Calculated properties

Calculations on the 180° ferroelectric domain wall on (110) in tetragonal PbTiO3 (at -1% biaxial strain across the polar axis) with r²SCAN+rVV10 (remark: not checked against measurements) yield a theoretical band gap (of a single domain, on the supercell's k-mesh) of 2.06 eV, a theoretical band gap (with the walls, on the supercell's k-mesh) of 2.08 eV, a valence band edge relative to a single domain's of -0.04 eV and a conduction band edge relative to a single domain's of -0.02 eV. With HSE06 on r²SCAN+rVV10 geometries, we obtain for t-phase ZrO2 (P42/nmc) with 6.25% La (cation-site basis) and 1.56% compensating O vacancies (O-site basis) (clamped to the polar phase's (111) plane at +3% biaxial strain, in its own lowest orientation, one quasi-random Zr30La2O63 cell) (remark: not checked against measurements; the tetragonal cell is distorted, and is tetragonal only on average) a theoretical band gap (counting any defect levels) of 5.38 eV. Calculations on monoclinic (P21/c) HfO2 with Y on 12.5% of the cation sites and compensating vacancies on 3.12% of the O sites, with the dopants clustered on neighbouring sites (stress-free, Hf28Y4O62 cell) with HSE (remark: not checked against measurements) yield a theoretical band gap (counting any defect levels) of 5.34 eV. Calculations on wurtzite ZnO with Ti on 4.17% of the cation sites and compensating vacancies on 4.17% of the cation sites (stress-free, one quasi-random Zn44Ti2O48 cell) with HSE (remark: this method missed its lab check) yield a theoretical band gap (counting any defect levels) of 2.45 eV. With r²SCAN, we obtain for (Gd, Ga)-codoped Hf0.5Zr0.5O2 in the antipolar Pbca structure (6.25% and 6.25% cation substitution, respectively, with compensating vacancies at 3.12% of O sites) (stress-free, one quasi-random Hf14Zr14Gd2Ga2O62 cell) (remark: not checked against measurements; 4f levels left out) a theoretical band gap (counting any defect levels) of 4.20 eV. Calculations on Mg-Zr co-doped wurtzite GaN with 12.5% Mg and 12.5% Zr on the cation sites (stress-free, one quasi-random Ga36Mg6Zr6N48 cell) with GGA-PBEsol (remark: the same calculation in HSE06 missed its lab check) yield a theoretical band gap (counting any defect levels) of 1.62 eV. Calculations on polar Pca2₁ HfO2 containing Mg on 3.12% of cation sites together with compensating O-site vacancies on 1.56% of O sites (clamped to the polar phase's (111) plane at +1% biaxial strain, in its own lowest orientation, one quasi-random Hf31MgO63 cell) with HSE06 on r²SCAN+rVV10 geometries (remark: not checked against measurements) yield a theoretical band gap (counting any defect levels) of 5.36 eV. Calculations on rs-AlN with 25 cation% Ca and 25 cation% Ti (stress-free, one quasi-random Al24Ca12Ti12N48 cell) with HSE06 on r²SCAN+rVV10 geometries (remark: this method missed its lab check) yield a theoretical band gap (counting any defect levels) of 2.19 eV. With DFT-LDA, we obtain for Hf0.5Zr0.5O2 in the polar orthorhombic Pca2_1 phase ((001) film at +3% biaxial strain, one quasi-random Hf16Zr16O64 cell) (remark: not checked against measurements) a theoretical band gap of 4.02 eV. Calculations on Gd-doped layered hexagonal AlN (33.3% of cation sites, layers held flat) (clamped to the wurtzite phase's (0001) plane at +2% biaxial strain, one quasi-random Al32Gd16N48 cell) with DFT-LDA (remark: the same calculation in HSE06 missed its lab check; 4f levels left out) yield a theoretical band gap (counting any defect levels) of 1.16 eV. With r²SCAN+rVV10, we obtain for rock salt GaN whose anion sites are 6.25% O and whose cation sites are 2.08% vacant, the vacancies compensating the O (stress-free, Ga47N45O3 cell) (remark: the same calculation in HSE06 missed its lab check) a theoretical band gap (counting any defect levels) of 1.27 eV. Calculations on Ruddlesden-Popper Ba3Zr2O7 ((001) film at -2% biaxial strain, space group Ccce) with r²SCAN+rVV10 (remark: not checked against measurements) yield a theoretical band gap of 3.99 eV.